Computed values

## Ru [P63/mmc], cleavage through a sheet of W on Ru sites in the (0001) plane, 3.95 W per nm² or 1 per 4 primitive cells of the plane, neutral cell, cut between atomic planes 2.13 Å apart
DFT (r2SCAN) results
rigid separation energy (at a rigid opening of 2.2 Å): 5.539 J/m²
rigid separation energy (rigidly separated, far apart): 6.056 J/m²

## reactant complex of the gas-phase protolysis Hf(N(CH3)2)3Cp + CH3OH → Hf(N(CH3)2)3(CH3O) + CpH, singlet state
PBE0-D3(BJ)//ωB97X-D3(BJ) results
remark: not checked against measurements
enthalpy at 298 K relative to the separated reactants: -27.8 kJ/mol

## diamond(100)-(2×1), with one H on each dimer atom, etch step (*C)2(*CH)CH + CF3(g) → (*C)2(*CH)C• + CHF3(g) (CF3• taking H), 1.01 nm² slab model
r²SCAN+rVV10 results
remark: this method missed its lab check on barriers; semilocal DFT tends to lower or remove radicals' barriers
activation barrier (from the adsorbed state): 0.24 eV
transition-state energy (relative to the separated reactants): 0.05 eV
reverse barrier (from the adsorbed products): 0.42 eV
overall barrier (largest rise from any state to a later one, desorption included): 0.31 eV

## perovskite BaTiO3 with 2 K for Ba and 2 Nb for Ti in 8 formula units, one quasi-random cell, stress-free, space group Cm
r²SCAN+rVV10 results
remark: not checked against measurements
effective coordination number of Ba: 11.8
largest displacement of Ba from its ideal site: 0.12 Å
mean bond length of Ti: 1.942 Å
shortest bond of Ti: 1.813 Å
effective coordination number of Ti: 4.9
largest displacement of Ti from its ideal site: 0.23 Å

## monoclinic HfO2, complex formed by a Ca atom occupying a Hf lattice site and a W atom occupying a Hf lattice site, charge -2, spin 1, about C1 symmetry, nucleus: W with 7 O at 1.97 to 2.21 Å, part of the defect and with the most spin
hybrid DFT (HSE06) results
net spin on the atom (in its Voronoi cell): 1.493 electrons
net s spin on the atom (in its PAW sphere): 0.070 electrons
net p spin on the atom (in its PAW sphere): 0.005 electrons
net d spin on the atom (in its PAW sphere): 1.418 electrons
net f spin on the atom (in its PAW sphere): 0.001 electrons

## gaseous HCO, name: formyl radical
binary-encounter-Bethe (BEB) theory on G0W0 levels//ωB97X-D3(BJ) results
remark: not checked against measurements
total electron-impact ionization cross section at 70 eV: 3.51 Å²
total electron-impact ionization cross section at 100 eV: 3.57 Å²
total electron-impact ionization cross section at 200 eV: 3.02 Å²
total electron-impact ionization cross section at 500 eV: 1.87 Å²
total electron-impact ionization cross section at 1000 eV: 1.16 Å²

## amorphous In-Ga-Zn oxide (In:Ga:Zn = 2:1:1), In atom (bonded to 6 O at 2.10 to 2.36 Å), defect-free, quenched sample 8
LAK on r²SCAN geometries results
remark: such values missed their lab check, which had only other elements; a learned potential made the glass
quadrupole coupling C_Q of ¹¹⁵In: 133 MHz

## GaMe3 adsorbed on AlN(0001), with OH on three in four of the top Al atoms and H2O on the rest, molecular adsorption, coverage 1.00 nm⁻²
r²SCAN+rVV10 results
remark: the slab has an unscreened polarization field; the surface is metastable, as it has a lower form; a bond of the surface opens
shortest bond from adsorbate Ga to surface O: 2.16 Å
largest change in Ga-C bond length on adsorption: 0.030 Å

## β-PbF2(111), ligand transfer F* + Si(CH3)4 → CH3* + SiF(CH3)3, which hands CH3 to a top Pb atom (originally bonded to 7 F), 1.35 nm² cell
rev-vdW-DF2//r²SCAN+rVV10 results
remark: not checked against measurements; a surface atom is also pulled from its site; may include a rearrangement of the surface
reaction energy (from the separated reactants to the separated products): 1.05 eV
reaction energy (from the separated reactants to the adsorbed products, before desorption): 0.51 eV
desorption energy of the gaseous product: 0.54 eV

## RuSi [#221], Li dissolved, rich limits from the elemental reference phases or the onset of spontaneous vacancy formation, neglecting secondary compound phases
optB86b-vdW on r²SCAN geometries results
remark: not checked against measurements
equilibrium activation energy of diffusion as an interstitial, from its most stable site (Ru-rich): 6.46 eV
equilibrium activation energy of diffusion as an interstitial, from its most stable site (Si-rich): 5.86 eV

## H loss from cyclo[C(CH2O)CHCHCHCH]* to the surface, giving cyclo[C(CHO)CHCHCHCH]* + H*, on Pt(111)
r²SCAN+rVV10//rev-vdW-DF2 results
remark: not checked against measurements
reaction energy (each species adsorbed separately): -0.60 eV

## amorphous Al2O3 on monolayer MoS2, O atom (bonded to 2 Al at 1.70 to 1.71 Å with an angle of 111°; 0.0 Å from the defect's centre; 1.6 Å into the amorphous Al2O3 from the interface) at an O dangling bond (backed by two Al) (charge -1; 1.6 Å into the amorphous Al2O3 from the interface) in a stack
r²SCAN ΔSCF on HSE06+D3(BJ) geometries results
remark: atoms' shifts narrowly missed their lab check; one small model of the interface
core-level O 1s binding-energy shift (relative to the mean line inside the amorphous Al2O3 without the defect): -2.41 eV

## bare monoclinic-phase ZrO2 (-111) substrate, surface O atom (bonded to 2 Zr, and to In of the adsorbate; level with the adsorbate-free surface's top heavy atom) beside intact adsorbed InMe3, adsorbate coverage of 0.75 per nm²
r²SCAN ΔSCF on r²SCAN+rVV10 geometries results
remark: its lab check passed, but had no case like this
core-level O 1s binding energy (from the vacuum level of the adsorbate-free surface, calibrated to one measured line): 534.52 eV
core-level O 1s binding-energy shift (relative to the substrate's own line): -0.63 eV
initial-state part of the O 1s shift (relative to the substrate's own line): -0.70 eV
final-state (screening) part of the O 1s shift (relative to the substrate's own line): 0.07 eV

## reaction of HF2⁻ with Ge(OGeH3)(GeH3)2-GeH3 in water breaking the Ge-Ge bond (cluster model of Ge under native GeOx), direct mechanism with no adduct intermediate, 3 additional explicit waters, etchant concentration 1 mol/L
r²SCAN-D4/SMD//B3LYP-D4 results
remark: this method missed its lab check; ωB97M-V's barriers for Ge and SiGe are far above those from measured etch rates
Gibbs energy barrier at 25 °C (largest rise from the reactants or any minimum reached first): 119.2 kJ/mol
log10 of the Eyring rate per bond in s⁻¹ (25 °C, 1 mol/L of etchant): -8.1

## anatase O2Ti, complex formed by an Al atom occupying a Ti lattice site and an Y atom occupying a Ti lattice site, charge 0, atom: Al with 6 O at 1.80 to 2.02 Å, part of the defect
r²SCAN ΔSCF results
remark: such values missed their lab check, which had only other elements
core-level Al 2p binding-energy shift (relative to Al on Ti's site at charge -1): 0.37 eV
initial-state part of the Al 2p shift (relative to Al on Ti's site at charge -1): 0.30 eV
final-state (screening) part of the Al 2p shift (relative to Al on Ti's site at charge -1): 0.07 eV

## LaF3(0001), reaction La(PEt3)* + 3 F* → La vacancy + LaF3(PEt3)(g) at a top La atom (originally bonded to 9 F), 1.33 nm² cell
HSE06-D3(BJ)//r²SCAN+rVV10 results
remark: not checked against measurements
desorption energy of the etch product: 6.08 eV

## protonolysis reaction SiCl2F2(g) + HF(g) → SiClF3(g) + HCl(g)
ωB97M-V//ωB97X-D3(BJ) results
Eckart tunneling factor at the highest transition state (100 °C): 1.4
Eckart tunneling factor at the highest transition state (200 °C): 1.3
Eckart tunneling factor at the highest transition state (300 °C): 1.2
Eckart tunneling factor at the highest transition state (400 °C): 1.1

## uncovered Mo(110) substrate, one impact of a neutral 75 eV Ar atom, incidence: normal, aim offset: 0.1 Å from the highest Mo, impact parameters: 0.10 Å (Mo, top) and 1.47 Å (Mo, 2.1 Å below top), slab: 0 K, depth origin: highest host atom (negative = above)
r²SCAN molecular dynamics results
remark: one trajectory, not a mean
kinetic energy of the projectile (at 0.7 fs): 75.03 eV
kinetic energy of the projectile (at 4.1 fs): 75.03 eV
kinetic energy of the projectile (at 7.5 fs): 74.92 eV
kinetic energy of the projectile (at 10.9 fs): 73.77 eV
kinetic energy of the projectile (at 14.5 fs): 60.26 eV
kinetic energy of the projectile (at 17.8 fs): 9.43 eV

## a 6-atom Mn cluster on bare CoSi2(111), ending in a Si-Co-Si trilayer, unreacted with the surface
r²SCAN+rVV10 results
remark: this method missed its lab check; a larger cell may hold a lower, longer shape; the flat form isn't level
energy of the heaped or upright form less the flat-lying form: 0.69 eV

## the aqueous oxidation of the Si-C bond of Si(OSiH3)2(OH)-CH3 (a cluster model of a low-k organosilicate) by H2O2 with F⁻, 3 further explicit waters, etchant at 1 mol/L, its parts already together, multistep oxidation
ωB97M-V/SMD//B3LYP-D4 results
remark: this method missed its lab check
Gibbs energy of the reactant complex relative to the separated reactants (25 °C): 16.2 kJ/mol
Gibbs energy of the intermediate relative to the separated reactants (adduct, 25 °C): 70.2 kJ/mol
Gibbs energy of the product complex relative to the separated reactants (25 °C): -326.9 kJ/mol

## adsorbate-free Co (0001) facet, Ti atom (bonded to 4 Cl, and to Co of the surface) of intact adsorbed TiCl4, adsorbate coverage of 1.19 per nm²
r²SCAN on r²SCAN+rVV10 geometries results
Bader charge of Ti (ground state): 1.64 e
Bader charge of Ti (with the core hole, counting its charge): 1.28 e
local spin moment of Ti (ground state): -0.67 μB
local spin moment of Ti (with the core hole): -2.19 μB
adsorbate's gain of Bader electrons with the core hole (which overstates the charge transfer): 1.27

## zinc-blende GaP [F-43m], Sc on Ga's site, in its lowest form at each charge
hybrid DFT (HSE06) results
remark: not checked against measurements
change in formation energy at a hydrostatic volume change of -1.5% (charge 0): 96 meV
change in formation energy at a hydrostatic volume change of +1.5% (charge 0): -93 meV
change in formation energy at -2% biaxial strain in the (001) plane (charge 0): 129 meV
change in formation energy at +2% biaxial strain in the (001) plane (charge 0): -156 meV
change in formation energy at -1% strain under uniaxial stress along [110] (charge 0): 32 meV
change in formation energy at +1% strain under uniaxial stress along [110] (charge 0): -38 meV

## an extra Ag atom in organosilicate glass (SiCOH) with one methyl group to three Si, charge -1, Fermi level at mid-gap, mean over cells' lowest sites
DD-PBE0 on r²SCAN geometries results
remark: not checked against measurements; the glass is a bond-switching model
solution energy (against a free Ag atom): 2.70 eV

## O4SiZr [#141], Zr vacancy, total magnetic moment 1 μB for q = +1 and 0 μB for q = 0
DD-r²SCAN results
remark: the carrier changes its orbital on the way; such barriers missed their lab check, and real ones can be far lower
Marcus capture barrier (hole capture at charge 0): 0.02 eV

## low-density amorphous InGaZnO4 (5.53 g/cm³), O atom (of a hydroxyl; neighbours Ga at 1.90 Å (which has 5 O), Zn at 2.10 Å (4 O), Zn at 2.13 Å (4 O); H at 0.993 Å; 0.99 Å from the defect) at interstitial H (charge +1; as a hydroxyl; nearest metals Ga at 2.3 Å, Zn at 2.4 Å, Zn at 2.5 Å, Zn at 2.5 Å and Ga at 2.9 Å)
LAK ΔSCF on r²SCAN geometries results
remark: a learned potential made the glass; without the cell's charged background, about 0.2 eV higher per unit of positive charge
core-level O 1s binding-energy shift (relative to its element's mean in the defect-free film): 1.69 eV

## the reaction W(C6H6)2(g) + 6 H2O(g) → W(s) + C6H6(g) + 6 CO(g) + 9 H2(g)
CCSD(T) with measured sublimation enthalpies results
reaction enthalpy at 298 K: 5.00 eV

## β-N4Si3 [#176], Os atom occupying a Si lattice site, charge -1, spin 1/2, about Cs symmetry, nucleus: N with 2 Si at 1.67 Å and 1 Os at 1.89 Å, 1.89 Å from the atom with the most spin
hybrid DFT (HSE06) results
net p spin on the atom (in its PAW sphere): 0.014 electrons

## gas-phase silyl group transfer between Ti(CH3)Cl3 and SiHCl3 producing Ti(SiCl3)Cl3 and CH4
ωB97M-V//ωB97X-D3(BJ) results
remark: not checked against measurements
activation enthalpy at 298 K (from separated reactants, singlet path): 126.5 kJ/mol

## adsorbate-free Cu (111) facet, C atom (bonded to 3 H and O; one of 4 alike) of intact adsorbed Sn(OMe)4, adsorbate coverage of 1.14 per nm²
PBEsol ΔSCF on r²SCAN+rVV10 geometries results
remark: its lab check passed, but had no case like this; partly dissociated, with a bond stretched by over 18%; the hole is probably overscreened in this small cell; a charge-transfer final state, so the main line may lie higher
core-level C 1s binding energy (from the Fermi level, calibrated to one measured line): 286.21 eV

## a-In–Ga–Zn–O with cation ratio In:Ga:Zn = 3:2:1, O atom (bonded to 1 In, 1 Ga and 1 Zn; 3.47 Å from the defect) at interstitial H (charge +1; as a hydroxyl; nearest metals Ga at 2.4 Å, In at 2.6 Å, Ga at 2.7 Å, Ga at 2.7 Å and In at 3.2 Å)
LAK on r²SCAN geometries results
remark: such values missed their lab check; a learned potential made the glass
quadrupole coupling C_Q of ¹⁷O: 4.28 MHz

## amorphous In-Zn-O with In:Zn = 1:1, O atom (neighbours Zn at 1.90 Å (which has 4 O), Zn at 1.98 Å (4 O), Zn at 2.00 Å (4 O), In at 2.13 Å (5 O)), undefected host, quenched structure no. 7
LAK ΔSCF on r²SCAN geometries results
remark: not checked against measurements; a learned potential made the glass
core-level O 1s binding-energy shift (relative to its element's mean in the defect-free film): 0.04 eV

## dissociation of adsorbed CH2CHCHCH2 into adsorbed CH2CHCCH2 and H on O-precovered Rh(211) (5.6 O atoms per nm²), lateral cell area: 1.07 nm²
RPBE//rev-vdW-DF2 results
remark: the layer rearranges into a higher form than its reference, and a lower one may exist; the search may have missed a lower arrangement of the layer; any barrier to entering the layer is left out
energy of the transition state relative to the gas-phase reactant: 0.43 eV